Tl4SnSe3 (thallium tin selenide) (#140) by r2SCAN+rVV10 → net magnetic moment 0.00 μB/atom
RbBa4Sb3O (I4/mcm) by r²SCAN → net magnetic moment 0.00 μB/atom